First-principles data

Crystal  Space group  Method  Volume [Å³ per atom]
ordered CdBr0.75Cl1.25  Pm  rVV10  26.9
Ti2In  P63/mmc  vdW-DF3-opt2  18.1